crystal & space group & case & theory & remark & result \\
\hline
zinc-blende InP & F-43m & In on P's site, net spin 2 μB at charge 0 and 1 μB at charge -1 & r2SCAN & such barriers missed their lab check, and real ones can be far lower & Marcus barrier height for electron trapping at the defect with charge 0 0.00 eV; hole capture barrier from Marcus theory (initial charge state -1) 0.36 eV \\
cubic yttria & Ia$\bar{3}$ & Ge substitutional on Y, yttrium site having 6 oxygen neighbours, mean distance 2.28 Å, excess of spin-up over spin-down worth 1 μB at charge 0 and 0 μB at charge -1 & DD-r²SCAN & one charge is never the lowest (negative U); other motions may carry the capture; one vibration describes it poorly; the host also self-traps holes; such barriers missed their lab check, and real ones can be far lower & hole capture barrier from Marcus theory (initial charge state -1) 0.80 eV \\
alpha-Al2O3 & R-3c & F on O's site next to a vacancy of O, net spin 1 μB at charge +2 and 0 μB at charge +1 & DD-r²SCAN & the pair isn't bound at some charges; such barriers missed their lab check, and real ones can be far lower & Marcus barrier height for electron trapping at the defect with charge +2 1.87 eV; hole capture barrier E$_{b}$ (classical, CCD, initial charge state q = +1) 1.44 eV; hole capture barrier from Marcus theory (initial charge state +1) 1.44 eV \\
wurtzite aluminum nitride & - & N self-interstitial, μ$_{tot}$(q = 0) = 1 μB, μ$_{tot}$(q = -1) = 0 μB & HSE06 & other motions may carry the capture; such barriers missed their lab check, and real ones can be far lower & Marcus barrier height for electron trapping at the defect with charge 0 0.52 eV \\